Simulation summary

Calculations on CH3CH2CH2CH3 adsorbed on Ni/Si-terminated NiSi(010) (axes b < a < c) with rev-vdW-DF2 yield a r(C–C) within the adsorbate of 1.52 Å.
With ωB97X-D3(BJ), we obtain for the saddle point for the gas-phase SiH2Cl2 + AlCl3 → SiHCl3 + AlHCl2 ligand-exchange reaction (S = 0 pathway) a forming Al–H bond length of 1.60 Å and a Mayer's bond order for the nascent aluminum-hydrogen bond of 0.65.
Calculations on an O atom (bonded to 1 H at 0.96 Å and 3 Zr at 2.21 to 2.40 Å; bonded to the added H; 0.5 Å into the amorphous ZrO2 from the interface) at interstitial H (charge +1; at the interface) in a stack of amorphous ZrO2 on an amorphous Al2O3 substrate with HSE06 hybrid DFT (remark: one small model of the interface) yield an oxygen partial atomic charge (IAO scheme, ground state) of -0.74 e.
Calculations on the reaction Mo(PhEt)* → Mo* + PhEt* on Mo(110) precovered with 8.0 O per nm² (1.12 nm² cell, PhEt: ethylbenzene) with harmonic transition-state theory on r2SCAN+rVV10//rev-vdW-DF2 (remark: the same calculation in rev-vdW-DF2 missed its lab check on clean surfaces' barriers; only an estimate, as no saddle converged) yield a log10 of the forward rate constant in s⁻¹ at 200 °C of -9.4, a log10 of the forward rate constant in s⁻¹ at 300 °C of -5.3 and a log10 of the forward rate constant in s⁻¹ at 400 °C of -2.4.
With PBEsol on r2SCAN+rVV10 geometries, we obtain for a wurtzite Al0.67Sc0.33N(0001) film sandwiched between two Pt(111) electrodes under short-circuit boundary conditions (8 cation planes thick, ordered alloy with zigzag chains of the rarer cation, fcc Pt strained to fit the film, single domain, with 1 N added for each outermost cation at its top interface) (remark: not checked against measurements; an interface reacted; such voltages were far off in lab checks, mostly with the wrong sign) a built-in voltage Vbi (top minus bottom electron barrier, D = 0) of 0.04 V.
With rev-vdW-DF2, we obtain for Rh(acac)3 adsorbed on Rh(111) precovered with 7.6 H per nm² (1.57 nm² cell, acac: acetylacetonate) (remark: this method missed its lab check on clean surfaces) a chemisorption or physisorption energy (negative if bound) of -2.21 eV and an adsorption energy difference from the bare surface (positive if weaker) of 0.23 eV.
Calculations on wurtzite Ga0.75Sc0.25N doped with 4.17% In on the cation sites (cell and ions relaxed to zero stress, single Ga34Sc12In2N48 SQS cell) with r2SCAN+rVV10 (remark: not checked against measurements) yield a kt^2 of 7.3 %.
Calculations on lanthanum and niobium co-doped ZrO2, monoclinic P21/c polymorph, 3.12% and 3.12% of cation sites respectively (cell and ions relaxed to zero stress, single Zr30LaNbO64 SQS cell) with HSE06 on r2SCAN+rVV10 geometries (remark: not checked against measurements) yield a HOMO offset relative to the polar orthorhombic Pca2_1 phase, with levels aligned at the anions of -0.04 eV and a conduction band edge relative to that of the polar Pca21 phase, with levels aligned at the anions of -0.08 eV.
Calculations on the reaction Si2H6(g) → Si2H5* + H* (dissociative adsorption) at the two atoms of one dimer (bare Ge and bare Ge) on 2×1-reconstructed Ge(001), otherwise Cl-terminated (2.56 nm² slab cell) with transition-state theory on rev-vdW-DF2//r2SCAN+rVV10 (remark: r2SCAN+rVV10 missed its lab check on barriers) yield a log10 of the reaction rate per free site in s⁻¹ from the gas at 1 Torr and 300 °C of 1.1, a log10 of the reaction rate per free site in s⁻¹ from the gas at 1 Torr and 400 °C of 1.2, a log10 of the reaction rate per free site in s⁻¹ from the gas at 1 Torr and 500 °C of 1.3, a log k (base 10, s⁻¹) referenced to the adsorbed state, T = 300 °C of 5.6, a log k (base 10, s⁻¹) referenced to the adsorbed state, T = 400 °C of 6.7 and a log k (base 10, s⁻¹) referenced to the adsorbed state, T = 500 °C of 7.5.
Calculations on the etch step (*Si)SiH2(OH) + HCl(g) → *SiH + SiH2Cl(OH)(g) (HCl breaking the last Si-Si back bond) on Si(111), with one H on each top Si atom (1.15 nm² cell) with HSE06-D3(BJ)//r2SCAN+rVV10 (remark: its k-points omit Γ, so the gap may be too wide) yield a computed band gap of the thin slab before the reaction step, including surface states of 1.85 eV, a highest occupied level of the slab relative to the vacuum level before reaction of -5.49 eV, a slab conduction band minimum (CBM) including surface states, relative to vacuum, before reaction of -3.64 eV, a computed E_gap (thin slab, incl. surface states, TS) of 1.86 eV, a computed thin-slab band gap including surface states after the reaction step and removal of any gaseous product of 1.85 eV and a vacuum-aligned highest occupied level of the product slab, free of gaseous products of -5.30 eV.
With HSE06 hybrid DFT, we obtain for interstitial Fe in 4H-SiC in P63mc (net spin 0 μB at charge +2 and 1 μB at charge +1, in a metastable form at charge +1) (remark: a lower electronic state was found) a ΔQ (+2/+1) of 0.83 amu^½ Å and a largest atomic displacement between the +2 and +1 charge states of 0.07 Å.
With r2SCAN+rVV10, we obtain for a freestanding ZrO2 membrane with (001) faces and 6 cation layers, derived from the antipolar orthorhombic Pbca polymorph (orientation given for a 10.1 × 5.3 × 5.1 Å bulk cell, each surface carrying 5 adsorbed H2O per 53 Å²) (remark: not checked against measurements; some molecules are loosely bound and turn easily; sensitive to the arrangement of H) an abs(E_vac(top face) − E_vac(bottom face)) of 1.04 eV and a shift in bulk-based ionization potential from the bare-slab value (averaged over both surfaces) of -1.13 eV.